Calculated properties

Q: What does PBEsol give for Li₃Ca₃Zn₅Sn [Imm2]?
A: The mean distance from Li to its 14 nearest neighbours is 3.189 Å.